We ran ωB97M-V/SMD//B3LYP-D4 on the aqueous oxidation of the Ge-H bond of GeH2(SiH3)-H (a cluster model of SiGe) by H2O2 with HF (3 further explicit waters, etchant at 1 mol/L, its parts already together, one-step oxidation) (remark: this method missed its lab check) and found that its E_el(reactant complex) − E_el(separated reactants) is -16.9 kJ mol⁻¹ and its electronic energy ΔE of the product complex referenced to the free reactants is -407.2 kJ mol⁻¹.
When the aqueous cleavage of the Ge-O bond of GeH2(GeH3)-OH (a cluster model of germanium) by HF with H3O⁺ (microsolvated by 3 additional H2O, c(preassociated etchant) = 1 mol/L, associative path) is calculated with ωB97M-V/SMD//B3LYP-D4 (remark: this method missed its lab check), the E_el(reactant complex) − E_el(separated reactants) is -43.1 kJ mol⁻¹.